Simulation summary

Cd₃S₄Zn (Pm), neutral cadmium monovacancy (V_Cd) (site 2 of 6), 32-atom supercell / HSE06 hybrid DFT (remark: doubtful) / net spin magnetic moment per cell: 2 μB
Al₃AsSb₂ (I4̄m2), neutral arsenic monovacancy (V_As), 54-atom supercell / HSEsol (remark: doubtful) / net spin magnetic moment per cell: 1 μB
In₂N₆Sc₃Y (Amm2), neutral nitrogen monovacancy (V_N) (next to 1 In and 5 Sc), 24-atom supercell / DFT (PBEsol) (remark: doubtful) / net spin magnetic moment per cell: 0.140 μB / largest single-site spin moment (m_max): 0.023 μB
ZnBF5 (C2/c), Au substituting for Zn, 1 in 4 / r²SCAN+D4 / net spin magnetic moment per cell: 1 μB / largest single-site spin moment (m_max): 0.573 μB
Ba₃Hf₂O₉Zr (P3̄m1), neutral barium monovacancy (V_Ba) (site 2 of 2), 45-atom supercell / r²SCAN+D3(BJ)-ATM / net spin magnetic moment per cell: 2 μB / largest single-site spin moment (m_max): 0.113 μB
scandium vanadate (C2/c), substitutional iridium impurity at the vanadium site (Ir_V), 1/4 substitution / mBEEF / net spin magnetic moment per cell: 1.999 μB / largest single-site spin moment (m_max): 1.083 μB
FeNa₂O₄Tl (P2/m), substitutional aluminum impurity at the thallium site (Al_Tl), 1/4 substitution / PBEsol+SOC / net spin magnetic moment per cell: 0.008 μB / largest single-site spin moment (m_max): 3.880 μB / largest absolute orbital contribution to an atom's magnetic moment: 0.027 μB
Mn₃O₆W (R3), substitutional iron impurity at the manganese site (Fe_Mn) (site 2 of 3), 1/12 substitution / r²SCAN+rVV10 / net spin magnetic moment per cell: 19 μB / largest single-site spin moment (m_max): 4.241 μB
FeMn₇ (Fm3̄m), neutral iron-on-manganese antisite (Fe_Mn) (next to 12 Mn), 32-atom supercell / DFT (PBEsol) (remark: doubtful) / net spin magnetic moment per cell: 2.068 μB
MoPt6Ni5 (Cmmm), Ga substituting for Pt (next to 2 Mo, 6 Ni and 4 Pt), 1 in 18 / BEEF-vdW (remark: doubtful) / net spin magnetic moment per cell: 5.401 μB
AsSbU (P4/nmm), neutral antimony monovacancy (V_Sb), 24-atom supercell / DFT (PBEsol) (remark: doubtful) / net spin magnetic moment per cell: 0.000 μB
AsH₄NaO₅ (P2₁/m), substitutional nitrogen impurity at the oxygen site (N_O) (next to 1 As and 3 H), 10% N doping / r²SCAN+SOC / net spin magnetic moment per cell: 1 μB / largest single-site spin moment (m_max): 0.576 μB / largest absolute orbital contribution to an atom's magnetic moment: 0.001 μB
orthorhombic ZnSiN2 (Pna21), V substituting for Si, 1 in 8 / BEEF-vdW / net spin magnetic moment per cell: 0.999 μB / largest single-site spin moment (m_max): 0.928 μB
CsLuTe₂ (P6₃/mmc), substitutional zirconium impurity at the lutetium site (Zr_Lu), 1/8 substitution / r2SCAN meta-GGA / net spin magnetic moment per cell: 1 μB / largest single-site spin moment (m_max): 0.601 μB
Mn₃S₈Y₃ (R3̄m), substitutional nickel impurity at the manganese site (Ni_Mn) (4-fold site), 1/6 substitution / HSE06 hybrid DFT (remark: not the ground state; doubtful) / net spin magnetic moment per cell: 21 μB / largest single-site spin moment (m_max): 4.415 μB
Al₄N₈Sc₃Y (Cm), neutral aluminum monovacancy (V_Al) (site 4 of 4), 48-atom supercell / r²SCAN+D3(BJ) (remark: doubtful: the moment doesn't fit the electron count, so bands are partly filled on this k-mesh) / net spin magnetic moment per cell: 2.201 μB / largest single-site spin moment (m_max): 0.463 μB
NiPdRhZr (Pmmm), substitutional gold impurity at the rhodium site (Au_Rh), 1/8 substitution / N12 (remark: doubtful) / net spin magnetic moment per cell: 0.001 μB
GeN₈Y₆Zn (P4̄2m), neutral native yttrium interstitial (Yᵢ), 32-atom supercell / DFT (PBEsol) (remark: doubtful) / net spin magnetic moment per cell: 1 μB
Al₂GaN₃ (P4/nmm), neutral native nitrogen interstitial (Nᵢ), 48-atom supercell / r²SCAN+D4 (remark: doubtful) / net spin magnetic moment per cell: 0.500 μB / largest single-site spin moment (m_max): 0.155 μB
copper(I) dicyanamide (Cmcm), substitutional germanium impurity at the nitrogen site (Ge_N) (next to 1 C), 1/24 substitution / rVV10 / net spin magnetic moment per cell: 1 μB / largest single-site spin moment (m_max): 0.093 μB
InGa2Al5N8 (P-4m2), neutral N vacancy (next to 2 Al, 1 Ga and 1 In), 32-atom cell / r2SCAN meta-GGA / net spin magnetic moment per cell: 1 μB / largest single-site spin moment (m_max): 0.055 μB
Fe₂KRbSe₄ (C2), substitutional nickel impurity at the iron site (Ni_Fe) (site 2 of 2), 1/8 substitution / DFT (PBEsol) / net spin magnetic moment per cell: 2 μB / largest single-site spin moment (m_max): 2.710 μB
Al₃As₄Ga (R3m), neutral aluminum monovacancy (V_Al) (site 3 of 3), -2% biaxial strain in the (0001) plane (cubic {111}), 32-atom supercell / DFT-LDA (remark: doubtful) / net spin magnetic moment per cell: 0.000 μB / largest single-site spin moment (m_max): 0.000 μB
spinel Mg₂O₄V, substitutional lithium impurity at the vanadium site (Li_V), 25% Li doping / HSE06 hybrid DFT / net spin magnetic moment per cell: 0.000 μB / largest single-site spin moment (m_max): 0.000 μB